1. V2Ni2GeSi [P4mm, No. 99]: r2SCAN+rVV10 near-Fermi-level density of states (DOS, window half-width ≈ 0.2 eV) 0.895 states/eV per atom
2. chalcopyrite ZnGeSb2, biaxial ε∥ = +3%, (001) plane: DFT-LDA wavenumber of the lowest-lying optical phonon at the Brillouin zone centre (negative if imaginary) 53.19 cm⁻¹
3. CoAuSn4 [P4/mmm, No. 123]: MACE-MPA-0 (machine-learned potential) bulk modulus 78 GPa
4. BaAs2 [C2/c, No. 15]: GGA-PBEsol (remark: without LO-TO splitting) highest Γ-point phonon frequency 139 cm⁻¹
5. ordered Sc0.4In0.6N [Imm2, No. 44]: GGA-PBEsol (remark: doubtful) direction-averaged hole mass mh (harmonic mean) 0.706 m₀
6. CuAsO4 [I-4, No. 82]: r2SCAN meta-GGA wavenumber of the lowest-lying optical phonon at the Brillouin zone centre (negative if imaginary) 202.4 cm⁻¹, orientation-averaged phonon thermal conductivity at 300 K 12.80 W/mK, κph(300 K) perpendicular to the c axis 16.20 W/mK, phonon thermal conductivity along the c-axis at 300 K 6.000 W/mK, directionally averaged lattice thermal conductivity at 300 K without isotope scattering 12.84 W/mK
7. Au3AgZn4 [R-3m], +3.38% shear strain between [0001] and [11-20]: MS-B86bl theoretical band gap 0.00 eV
8. TaAu2 [P6/mmm, No. 191]: PBEsol+SOC formation energy per atom -0.14 eV per atom
9. ZrSnSSe3 [P3m1, No. 156], under 1.5 GPa: rVV10 (remark: without LO-TO splitting) highest Γ-point phonon frequency 291 cm⁻¹
10. BeO [P42/mnm], +4.5% uniaxial strain along [100], other dimensions held: DFT-LDA (remark: without LO-TO splitting) highest Γ-point phonon frequency 961 cm⁻¹; vs measured: unstrained BeO (bromellite, P63mc): highest zone-centre phonon 1097 cm⁻¹ (Raman)
11. Ca3In2Sn [Cmmm, No. 65]: HSE06 hybrid DFT theoretical band gap 0.00 eV
12. AsSeCl [P3m1, No. 156], biaxial ε∥ = -1.5%, (0001) plane: r2SCAN+D3(BJ) theoretical band gap 1.42 eV
13. CaLu2SnO6 [R3, No. 146]: r2SCAN+D3(BJ) electron effective mass m* 0.43 m₀
14. YCo2Ge2 [I4/mmm], +3% biaxial strain in the (001) plane: HSE06 hybrid DFT theoretical band gap 0.00 eV
15. TaWV2S8 [P3m1, No. 156]: DFT-LDA near-Fermi-level density of states (DOS, window half-width ≈ 0.4 eV) 0.571 states/eV per atom, max. atomic spin moment ms 0.000 μ_B
16. HfTiGe [I4/mmm]: vdW-DF2 near-Fermi-level density of states (DOS, window half-width ≈ 0.2 eV) 0.936 states/eV per atom